HfZrO4 (space group Pc), vacancy-C pair (V_{O}–C_{O}), atomically ordered alloy, global-minimum geometry for each charge state q by HSE06 (remark: not checked against measurements) -> ΔE^f (q = -2, E_F = E_v, hydrostatic, ΔV/V_0 = -1.5%) 122 meV, ΔE^f (q = -2, E_F = E_v, hydrostatic, ΔV/V_0 = +1.5%) -115 meV, E_form(ε_biax = -2%) − E_form(ε_biax = 0), (001) plane, q = -2, E_F = E_V 239 meV, E_form(ε_biax = +2%) − E_form(ε_biax = 0), (001) plane, q = -2, E_F = E_V -261 meV, formation energy relative to the unstrained crystal at -1% strain under [100] uniaxial stress, charge -2, Fermi energy at the valence band edge -14 meV, formation energy relative to the unstrained crystal at +1% strain under [100] uniaxial stress, charge -2, Fermi energy at the valence band edge 8 meV
gaseous [Zn(SiH3)2]2 by PBE0-D3(BJ) -> shortest Zn-Si bond length (center to ligand) 2.364 Å, largest Zn-Si separation between central Zn and a ligand Si 2.990 Å, intrinsic atomic orbital charge on the central Zn 0.99 e, q_Bader(Zn), central atom 0.28 e, intramolecular distance between the two central atoms 2.717 Å